We ran r²SCAN on Rh₂Ca₃Ge₂ (Pbcm) and found that its dNN(Rh–Ge) is 2.49 Å, its dNN(Ca–Rh) is 2.93 Å and its dNN(Ca–Ge) is 2.98 Å.
When AuCu₂Mg₈ (C2/m) is calculated with r²SCAN, the dNN(Mg–Cu) is 2.65 Å and the dNN(Mg–Au) is 2.76 Å.
When IrV₂Ti (Ama2) is calculated with r²SCAN, the dNN(Ti–V) is 2.40 Å, the first-neighbor distance r(V–V) is 2.41 Å and the dNN(V–Ir) is 2.68 Å.
When MnCa₂Se₃ (Pnma) is calculated with r²SCAN, the dNN(Mn–Se) is 2.49 Å and the dNN(Ca–Se) is 2.94 Å.